Crystal & System & Method & Remark & Result \\
\hline
amorphous InGaZnO$_4$ quenched at 270 K/ps & O atom (neighbours Zn at 2.03 Å (which has 5 O), In at 2.05 Å (6 O), In at 2.14 Å (4 O); 3.57 Å from the defect) at an O vacancy holding one H (charge -1; as H on metal; the missing O was bonded to 1 In, 1 Ga and 1 Zn; nearest metals Zn at 1.6 Å, In at 2.0 Å, Ga at 2.5 Å, Zn at 3.1 Å and Zn at 3.5 Å) & LAK ΔSCF on r2SCAN geometries & not checked against measurements; a learned potential made the glass; it may ionize in a larger cell; metals trap two of the electrons, and in HSE06 such forms are almost never as stable as charge +1; includes a lasting rearrangement of the glass; without the cell's charged background, about 0.2 eV higher per unit of positive charge & O 1s binding energy relative to the average for oxygen in the defect-free film -1.54 eV \\
tBuCOOH adsorbed on amorphous SiO2 with 2.1 OSiMe3 and 2.1 OH per nm² & coverage 0.69 per nm², reacted: C6H13O2 (with CH3 from the surface, on Si) & r2SCAN+rVV10 & not checked against measurements; one small patch, and a learned potential made the glass; the surface is metastable, as it has a lower form; other products may be lower & adsorption energy of the reacted state relative to the gas-phase molecule (negative if exothermic) -1.22 eV \\